First-principles data

Compound, Space group, Functional, Remark, low-frequency dielectric constant
SnGeSiN4, Imma, DFT (PBEsol), doubtful, 17
NaInW2O8, P-3m1, DFT (PBEsol), -, 7
MgCd5S4Te2, Pmm2, DFT (PBEsol), doubtful, 10
CdLiNaI4, P2/m, DFT (PBEsol), -, 9